Simulation summary

Fe2GaN3 in Imm2, (010) surface, 18.9 Å film / RPBE (remark: doubtful) / electronic density of states near the Fermi level (within about 0.2 eV): 0.550 states/eV per atom
(110)-oriented zinc blende TlBi surface, 9.7 Å thick / DFT (r2SCAN) (remark: doubtful: the cells may differ in a second way, such as a distortion that only some of them made, so their differences needn't come from the stated change) / electronic density of states near the Fermi level (within about 0.2 eV): 0.106 states/eV per atom
HfNbSe4 in P2/m, No. 10 / LDA (VWN) / electronic density of states near the Fermi level (within about 0.2 eV): 0.434 states/eV per atom
MoP in P-6m2, (11-20) surface, 6.5 Å film / DFT-PBEsol / electronic density of states near the Fermi level (within about 0.2 eV): 0.761 states/eV per atom